Computed values

Compound; Case; Theory; Remark; Energy of adsorption before reaction, with negative values for bound states [eV]; E(product) − E(separated reactants) [eV]
clean strained-Si (001) surface (2×1, −3.0% in-plane strain); reaction AsH3(g) → AsH2* + H* (dissociative adsorption) at the two atoms of one dimer (bare Si and bare Si), 2.22 nm² supercell; r²SCAN+rVV10; not checked against measurements; -1.02; -2.46